Computed values

crystal  case  functional  remark  result
clean β-Si3N4(0001) surface  surface Si atom (bonded to 3 N, and to Cl of the adsorbate; 0.2 Å below the adsorbate-free surface's top heavy atom) beside the adsorbed product of the step HfCl4 → HfCl3* + Cl*, surface coverage 0.67 nm⁻²  r2SCAN+rVV10  the surface is metastable, as it has a lower form; the product may have lower forms  distance from Si to its nearest bonded N neighbour 1.63 Å; longest Si–N bond length 1.79 Å; bond length between surface Si and adsorbate Cl 2.06 Å
N2O on mono-H-terminated Ge(100)-(2×1), both dimer atoms carrying one H each  molecularly adsorbed at 0.78 per nm²  HSE06-D3//r2SCAN+rVV10  not checked against measurements  E_slab+ads − E_slab − E_ads,free -0.20 eV
(101) face of α-cristobalite (SiO2) bearing 4.9 single silanols (≡Si–OH) per square nanometre  reaction O-AlMe2* + OH → O-AlMe(OH)* + Me (ligand's substitution by a radical; following O-H* + AlMe3 → O-AlMe2* + CH4; the grafted Al is bonded to one O and one OH of the surface), A_cell = 1.63 nm²  HSE06-D3(BJ)//r2SCAN+rVV10 with a CCSD(T) cluster correction  not checked against measurements; an electron probably moves on adsorption; the surface has already gained unpaired spins  reactant Ead (negative for exothermic adsorption) -2.05 eV
Ru(0001) (clean surface)  full inhibitor layer of dichlorodimethylsilane (bound by SiMe2Cl2 → SiC2H5Cl2* + ½ H2), grafting density 2.5 molecules/nm², 1.57 nm² simulation cell  r2SCAN+rVV10  a denser layer of further products may form; a molecule has in effect broken  average Si-Ru bond length to the surface 2.29 Å; average C-Ru bond length to the surface 2.24 Å; average Cl-Ru bond length to the surface 2.62 Å; average Bader partial charge of the largest surface-bound fragment of a molecule -0.46 e; change in the cell's dipole moment from the uninhibited surface (positive if its positive end points outward) 1.26 e Å